Task: estimate the hybrid DFT (HSE06) result for a neutral Al vacancy (V_Al) in AlAsInSb (P3m1) (supercell of 36 atoms).
Answer: calculated largest eigenvalue gap in the neighborhood of the Fermi level 0.274 eV and calculated energy gap between occupied and unoccupied states 0.000 eV

Task: estimate the DFT (r2SCAN) result for Al6As2PSb3 (Cm).
Answer: ΔHf -0.42 eV atom⁻¹

Q: What does r2SCAN+D3(BJ) give for a 2D slab of titanium molybdenum rhenium sulfide TiMoReS6 (Cm) (number of layers: 1)?
A: The ΔHf is -1.01 eV atom⁻¹.

Task: estimate the DFT-PBEsol result for Ge2PbSe8Sr3 (C2).
Answer: V/N 28.0 Å³ per atom

Q: What does DFT-PBEsol give for a neutral Ru-on-Ir antisite (Ru_Ir) in intermetallic RuIrCo (I4mm) (supercell of 27 atoms)?
A: The mean radial displacement of the defect's first coordination shell (positive outward) is -0.011 Å and the maximum host-atom displacement is 0.011 Å.

Q: What does r2SCAN-L give for Si substituting for Al in LaAlGe (P63/mmc) (1 in 12)?
A: The electronic DOS in a window of about ±0.4 eV centered on the Fermi energy is 0.453 states/eV per atom.

Q: What does DFT-PBEsol give for a neutral W-on-In antisite (W_In) in intermetallic WPt6In (P4/mmm) (32-site supercell, all Δμ = 0 relative to the elemental phases)?
A: The formation energy is 2.01 eV.

Q: What does hybrid DFT (HSE06) give for a 2D slab of ClOV (Pmmn) (2 monolayers)?
A: The maximum spin magnetic moment on a single atom is 1.879 μB.

Q: What does DFT (r2SCAN) give for intermetallic Mg6RhAg2 (P-3m1)?
A: The calculated VBM–CBM gap is 0.00 eV.

Q: What does hybrid DFT (HSE06) give for intermetallic Ta2NbCo9 (R-3m)?
A: The calculated VBM–CBM gap is 0.00 eV.

Task: estimate the HSEsol result for the (010) surface of Sc5GaN6 (C2/m) (4.7 Å film).
Answer: calculated lowest direct band-gap energy E_dir 0.415 eV

Q: What does hybrid DFT (HSE06) give for Ti3Co2Si3 (Cmcm)?
A: The ΔHf is -0.67 eV atom⁻¹.